Q: What does rVV10 give for trigonal Hf1 S4 Zr1 in P-3m1, No. 164?
A: The hole effective mass m<sub>h</sub>* harmonically averaged over directions is 0.706 m_e.

Q: What does HSE06 hybrid DFT give for Hf2TiO5 in Cmc21?
A: The average volume per atom is 13.7 A^3/atom.